Computed values

With HSE06, we obtain for Cs2HgS2 [C2/m] a calculated energy gap of 3.02 eV. Calculations on Ca₈Sn₃GeP₈ [P1] with HSE06 yield a calculated energy gap of 1.03 eV. Calculations on WCu₃Al₂ [P6₃/mmc] with HSE06 yield a calculated energy gap of 0.00 eV. Calculations on SnTa₂TiO₈ [P2/m] (pressurized to 7.5 GPa) with HSE06 yield a calculated energy gap of 0.00 eV. Calculations on LiNaBi2Te4 [P2/m] with DSH yield a calculated energy gap of 1.58 eV. With HSE06, we obtain for Ti₂Fe₂Rh₂GaAl [P4̄m2] a calculated energy gap of 1.13 eV. Calculations on LiVTe₂ [P6₃/mmc] with r2SCAN yield a calculated energy gap of 0.30 eV. With vdW-DF-cx, we obtain for Ru4Cu [Immm] a calculated energy gap of 0.00 eV. Calculations on MnAu2Ag6 [P-1] (+2% uniaxial strain along [100]) with HSE06 yield a calculated energy gap of 0.00 eV. Calculations on NbCr2Se5S [Cm] with HSE06 yield a calculated energy gap of 0.00 eV. With optB88-vdW, we obtain for Ti₆PdSn [P3̄] a calculated energy gap of 0.00 eV. Calculations on Sr₆TeS₄Se [C2/m] (pressurized to 0.5 GPa) with SCAN+rVV10 yield a calculated energy gap of 2.44 eV. With HISS, we obtain for Ta₂CrGe₃C₆ [P3m1] a calculated energy gap of 0.00 eV. Calculations on YPd₅Al₄ [P4/mmm] with LDA yield a calculated energy gap of 0.00 eV. With r2SCAN, we obtain for CaLaPt2Ni6B2 [P6/mmm] (+2% biaxial strain in the (0001) plane, other dimensions held) a calculated energy gap of 0.00 eV. Calculations on Au₄Cu₃ [I4/mmm] with HSE06 (remark: doubtful: it relaxed to a cell whose proportions differ from the given one's by over 8%) yield a calculated energy gap of 0.00 eV. With HISS, we obtain for Mo₂Ta₂S₅Te₃ [P3m1] a calculated energy gap of 0.00 eV. Calculations on Y₄Hf₂As₅P [Cm] (uniaxially strained by -1.2% along [010]) with r2SCAN yield a calculated energy gap of 0.00 eV. Calculations on Co₂B [Fddd] (ferromagnetic configuration) with vdW-DF2 yield a calculated energy gap of 0.00 eV. Measurements on Co2B (I4/mcm) find a band gap of 0 eV (a metal, no gap). With PBEsol, we obtain for Cu₃SbS₄ [P4̄3m] (-3% biaxial strain parallel to (110)) a calculated energy gap of 0.00 eV. Measurements on unstrained Cu3SbS4 (famatinite, I-42m) find a band gap of 0.74 eV (298 K). Calculations on Pt3ZrTeSe7 [P3m1] (at 1.5 GPa) with rev-vdW-DF2 yield a calculated energy gap of 0.00 eV. With B1WC, we obtain for CoPtBr₆ [C2/m] (↑↓↑↓ spin stacking of (010) planes) a calculated energy gap of 2.23 eV. Calculations on Ge₂Te₅ [C2/m] with GW (G0W0 from HSE06) yield a calculated energy gap of 0.75 eV. With PBEsol, we obtain for YPd₅Se [P4/mmm] (cell parameters taken from YPd₅Te) a calculated energy gap of 0.00 eV.